First-principles data

compound & space group & case & theory & remark & result & experiment \\
\hline
Ag₂CuSn & Pmn2₁ & under biaxial strain of -0.8% in the (100) plane & MACE-MPA-0 (machine-learned potential) & - & E(ε) − E(0) 0.538 meV atom⁻¹; ⟨σ∥⟩ (tension positive) -0.617 GPa & - \\
tetragonal PbTiO₃ & P4mm & uniaxial strain ∥ [001]: -1.5% & PBEsol & - & average electronic part of the relative permittivity 6.292; direction-averaged n(0) 2.508; birefringence (ne − no) -0.070 & unstrained PbTiO3 (P4mm): electronic permittivity = 6.25; unstrained PbTiO3 (tetragonal, P4mm): refractive index = 2.75 (at 589 nm) \\
Fe₂ScIn₃S₈ & R3̄m & under biaxial strain of +1.5% in the (0001) plane & PBE & - & strain perpendicular to the (0001) plane -1.261 % & - \\
GeBiSbTe₄ & - & two-dimensional structure & SevenNet-0 (machine-learned potential) & - & min. optical phonon freq. at Γ (imag. as negative) 27.60 cm⁻¹ & - \\
V₂W₂SSe₇ & P3m1 & same cell size and shape as Nb₂W₂SSe₇ & PBE+D3(BJ) & - & total magnetic moment per atom 0.15 Bohr magnetons per atom & - \\
layered LiNbO₂ & - & under biaxial strain of +0.5% in the (0001) plane & HSE06@PBE & - & calculated direct band gap 2.335 eV & - \\
NbMo₂TaS₈ & P6̄m2 & - & LDA & doubtful & electronic density of states near the Fermi level (within about 0.4 eV) 0.345 states/eV per atom & - \\
As₂AlB₃N₆ & P3m1 & - & PBE+D3(BJ) & - & volume per atom 10.9 A^3/atom & - \\
LaRhGe₃ & I4mm & under biaxial strain of +1% in the (001) plane & r2SCAN & - & volume per atom 20.1 A^3/atom & - \\
WPdGe & P4/nmm & - & rev-vdW-DF2 & - & electronic density of states near the Fermi level (within about 0.2 eV) 0.633 states/eV per atom & - \\
LiTaO3 & Cmcm & -2% biaxial strain in the (100) plane & PBEsol & - & min. optical phonon freq. at Γ (imag. as negative) 60.75 cm⁻¹ & - \\
Bi₄S₃Se₃ & - & two-dimensional structure & TPSS & doubtful: it includes the strain energy of another functional's geometry & enthalpy of formation -0.37 eV/atom & - \\
CuIrAl & Pmmm & - & PBEsol & - & volume per atom 16.1 A^3/atom & - \\
Pb2HfTiO6 & Amm2 & - & HSE03 & - & calculated E_gap 3.62 eV & - \\
CaSrTi₂O₆ & P4/mmm & - & PBE & - & calculated density 4.425 g/cm^3; nearest-neighbor distance averaged over all atoms 2.110 angstrom; unit-cell parameter a 3.914 angstrom; cell parameter along the c axis 7.824 angstrom; mean distance d_avg of the 12 nearest atoms from the Ca site 2.747 angstrom & - \\
TaSbS₅ & I4mm & - & PBE & - & calculated density 2.923 g/cm^3; nearest-neighbor distance averaged over all atoms 2.372 angstrom; unit-cell parameter a 6.151 angstrom; cell parameter along the c axis 13.90 angstrom; mean distance d_avg of the 2 nearest atoms from the S site 2.597 angstrom & - \\
Na₃Bi₂ & C2/c & - & PBEsol & - & calculated density 5.422 g/cm^3; nearest-neighbor distance averaged over all atoms 3.180 angstrom; unit-cell parameter a 8.468 angstrom; lattice parameter b 8.814 angstrom; cell parameter along the c axis 8.209 angstrom; β angle of the conventional unit cell 103.2 ° & - \\
RuCo & Cmmm & - & PET-OMat-S (machine-learned potential) & without LO-TO splitting & top zone-centre optical mode 247 cm⁻¹ & - \\
Co₃Ni₅Si₈ & Pm & - & RPBE & - & calculated E_gap 0.00 eV & - \\
Zn₃PbSn₂P₆ & P4̄m2 & - & HSE03 & - & calculated E_gap 0.68 eV & - \\
willemite-II Si₃N₄ & I4̄3d & under biaxial strain of +2.4% in the (111) plane & PBEsol & doubtful & hole effective mass (harmonic mean over directions) 1.201 m_0 & - \\
Cs₂AuInBr₆ & Fm3̄m & same cell size and shape as Cs₂AgInBr₆ & SevenNet-0 (machine-learned potential) & without LO-TO splitting & top zone-centre optical mode 134 cm⁻¹ & - \\
AlP₂N₃ & C2/m & under biaxial strain of -1% in the (001) plane & vdW-DF-C09 & doubtful & electronic density of states near the Fermi level (within about 0.4 eV) 0.174 states/eV per atom & - \\
LaFe₁₀Ga₃ & Fmm2 & - & PBE & - & volume per atom 14.0 A^3/atom & - \\